NaAg2Cl3 (No. 71) by SevenNet-l3i5 (machine-learned potential) (remark: without LO-TO splitting) => highest Γ-point phonon frequency 243 cm^-1
ZrPdCuSn (No. 216) by HSE12s => elastic stiffness coefficient c44 70.38 GPa, Poisson's ratio (Voigt–Reuss–Hill average) 0.372
MgZrPdAl (No. 216) by PET-OMat-S (machine-learned potential) => formation energy from the elements -0.49 eV atom⁻¹
GaAsSiTe (P3m1) by r2SCAN+rVV10 => volume per atom 26.3 Å3/atom